{"formula": "amorphous In-Ga-Zn oxide (In:Ga:Zn = 4:1:1)", "case": "Zn atom (with a share of the trapped electrons; neighbours O at 1.93, 1.94 and 2.15 Å; nearest metal In at 2.64 Å; 1.76 Å from the defect) at an O vacancy with one H 3.6 Å away (charge -1; as H on metal; the missing O was bonded to 2 In, 1 Ga and 1 Zn; the metals nearest to the vacant site are Zn at 1.8 Å, In at 1.8 Å, Zn at 2.5 Å, In at 2.7 Å and In at 3.5 Å)", "xc": "HSE06 ΔSCF on r²SCAN geometries", "remark": "not checked against measurements; a learned potential made the glass; it may ionize in a larger cell; metals trap two of the electrons, and in HSE06 such forms are almost never as stable as charge +1; without the cell's charged background, about 0.2 eV higher per unit of positive charge", "Zn 2p chemical shift in binding energy, referenced to the average of all Zn sites in the defect-free film [eV]": -0.26}
{"formula": "interstitial O near the interface of amorphous Al2O3 on amorphous In3GaZn2O8", "case": "2.5 Å into the amorphous In3GaZn2O8 from interface 2, bonded to 1 Ga + 2 In + 1 Zn at charge +1, bonded to 3 In + 1 Zn at charge -2", "xc": "DFT-HSE06", "remark": "one site in one model", "M_tot (spin) for charge state 0 [μB]": 0.00, "shortest bond length of the O atom, to Zn, charge state 0 [Å]": 1.942, "q_IAO(O), charge state 0 [e]": -0.94}
{"formula": "diamond cubic Si", "sg": "Fd-3m", "case": "B on Si's site next to Se on Si's site, charge 0, spin 1/2, about Cs symmetry, nucleus: Si with 4 Si at 2.36 Å, 8.07 Å from the atom with the most spin, mean of 2 alike", "xc": "DFT-HSE06", "remark": "probably depends on the cell's size", "Voronoi atomic spin population ρ [electrons]": 0.005, "PAW-sphere s spin population of the atom [electrons]": 0.001, "atomic p spin population ρp (PAW sphere) [electrons]": 0.001}
{"formula": "reaction Ti(N(CH3)2)3(Cp)* → Ti(N(CH3)2)3* + (Cp)* on Si-terminated C54-TiSi2(111) precovered with 4.4 I per nm²", "case": "cell cross-section 1.82 nm^2", "xc": "RPBE//rev-vdW-DF2", "remark": "the layer rearranges into a higher form than its reference, and a lower one may exist; only an estimate, as no saddle converged; the reactant is unbound in this method, so this means little", "activation energy from the adsorbed reactant [eV]": 2.83}
{"formula": "Mo3Si", "sg": "Pm-3n", "case": "interstitial Os (Os_{i}) diffusion", "xc": "DFT-r2SCAN", "remark": "not checked against measurements; a lower, disordered structure isn't counted", "migration energy for three-dimensional diffusion [eV]": 1.17, "solution energy at the highest saddle point, relative to bulk Os [eV]": 8.25, "energy cost of the true interstitial over the most stable form, where it replaces a host atom on its site [eV]": 0.13, "Em for the direct interstitial mechanism, solute never residing on a host site [eV]": 1.17}
{"formula": "aqueous conversion of [Hg(CH2N5)2(H2O)2] (distorted seesaw, singlet, ligand bound by 2 ring N) to [Hg(CH2N5)2] (linear, singlet, ligand bound by 2 ring N)", "case": "balanced by liquid water; ligand, in any protonation state: 5-aminotetrazolate", "xc": "PBE0-D3(BJ)/SMD//B3LYP-D4 with no outer waters", "remark": "not checked against measurements", "ΔG° at 25 °C [kJ/mol]": -9.9}
{"formula": "the aqueous cleavage of the Si-Si bond of SiH(SiH3)2-SiH3 (a cluster model of silicon) by water", "case": "no further explicit waters, etchant at 1 mol/L, direct path with no adduct", "xc": "ωB97M-V/SMD//B3LYP-D4", "remark": "this method missed its lab check", "electronic energy of the reactant complex relative to the isolated reactants [kJ/mol]": -9.4, "electronic energy of the transition state relative to the separated reactants (Si-O forms, Si-Si breaks and H transfer) [kJ/mol]": 150.6, "electronic energy of the exit-channel complex relative to the separated-reactant asymptote [kJ/mol]": -56.4}
{"formula": "Si(OSiH3)2(SiH3)-H cluster (model of silicon's native oxide) with its Si-H bond oxidized by H2O2 and HF in aqueous solution", "case": "3 more explicit waters, c(etchant) = 1 mol/L, etchant preassembled, oxidation in multiple steps", "xc": "ωB97M-V/C-PCM//B3LYP-D4", "remark": "this method missed its lab check", "reactant-complex free energy at 25 °C, referenced to the free reactants [kJ/mol]": 36.9, "G_rel of the intermediate (adduct, 25 °C, separated reactants as reference) [kJ/mol]": 73.4, "G(TS2) − G(separated reactants) for H–O bond making, Si–H and O–O bond breaking and H transfer at 25 °C [kJ/mol]": 136.0, "free energy of the product complex with respect to the isolated reactants at 25 °C [kJ/mol]": -431.0}